DFT results

Task: estimate the LDA result for rhombohedral GeI$_3$ (R$\bar{3}$).
Answer: hole eff. mass (directional harmonic avg.) 0.926 m₀

Task: estimate the LMBJ result for cubic Pb$_3$ZnS$_4$ (P$\bar{4}$3m).
Answer: hole eff. mass (directional harmonic avg.) 0.773 m₀

Task: estimate the LDA result for monoclinic C$_5$H$_8$Te$_3$ (C2/c).
Answer: hole eff. mass (directional harmonic avg.) 1.310 m₀

Task: estimate the r2SCAN result for an ultrathin sheet of InGa$_2$TeSe$_2$ (+3% uniaxial strain in its plane, at right angles to a shortest lattice vector, other dimensions held).
Answer: hole eff. mass (directional harmonic avg.) 0.267 m₀, strain energy E$_s$ 5.529 meV per atom and 2D uniaxial stress σ (positive in tension) 1.789 N/m

Q: What does r2SCAN give for rhombohedral InB$_6$Sb$_7$ (R3)?
A: The hole eff. mass (directional harmonic avg.) is 0.183 m₀.

Task: estimate the r²SCAN+D3(BJ) result for monoclinic C$_8$H$_8$I$_4$ (P2$_1$/c) (+2% uniaxial strain along [010]).
Answer: hole eff. mass (directional harmonic avg.) 1.322 m₀

Task: estimate the r2SCAN result for tetragonal InGaAlN$_3$ (I4mm).
Answer: hole eff. mass (directional harmonic avg.) 0.703 m₀

Q: What does PBEsol give for MgCd2Zn3S6 (P3m1) (-1% biaxial strain in the (11-20) plane)?
A: The hole eff. mass (directional harmonic avg.) is 0.534 m₀, the strain energy E$_s$ is 1.723 meV per atom and the average in-plane stress (tensile positive) is -1.138 GPa.

Task: estimate the PBEsol result for monoclinic Mg$_4$Zn$_3$CdS$_8$ (C2).
Answer: hole eff. mass (directional harmonic avg.) 0.514 m₀

Task: estimate the rev-vdW-DF2 result for trigonal Zr$_3$PtS$_8$ (P$\bar{3}$m1).
Answer: hole eff. mass (directional harmonic avg.) 0.969 m₀

Q: What does PBEsol give for monoclinic Sr$_2$AuAsO$_6$ (C2/m)?
A: The hole eff. mass (directional harmonic avg.) is 2.943 m₀.

Q: What does HSE06+D3(BJ) give for orthorhombic C$_3$H$_5$N$_3$O$_8$ (Cmc2$_1$) (at 8 GPa) (remark: doubtful)?
A: The hole eff. mass (directional harmonic avg.) is 3.748 m₀.